First-principles data

| formula | space group | system | theory | remark | highest phonon wavenumber at q = 0 (without LO–TO splitting) [1/cm] |
|---|---|---|---|---|---|
| ordered ZnSe<sub>0.25</sub>S<sub>0.5</sub>Te<sub>0.25</sub> | Cm, No. 8 | - | HSE | without LO-TO splitting | 295 |
| ordered Mg<sub>0.4</sub>Cd<sub>0.4</sub>Hg<sub>0.2</sub>Te | R3m, No. 160 | -2.4% (0001) biaxial strain | PET-OMat-S (machine-learned potential) | without LO-TO splitting | 269 |